Calculations on GeSn5N8 in I-4 with r²SCAN yield an electron band mass of 0.12 m_0.
Calculations on rhombohedral Au1 Br2 Na1 in R-3m (at a pressure of 0.5 GPa) with WC yield an electron band mass of 0.23 m_0.